{"formula": "In2Ga3As4Sb", "sg": "I-4m2, #119", "xc": "LAK", "remark": "doubtful: it includes the strain energy of another functional's geometry", "formation energy [eV per atom]": -0.37}
{"formula": "NbNiB4", "sg": "Cmmm", "case": "on the lattice of ZrNiB4", "xc": "HISS", "density of states within about 0.4 eV of the Fermi level [states/eV per atom]": 0.244}